Al₅Ni₂CoRu (Pmm2) (pressure: 16 GPa) was studied in GGA-PBEsol, where its mean atomic volume equals 13.4 Å³/atom.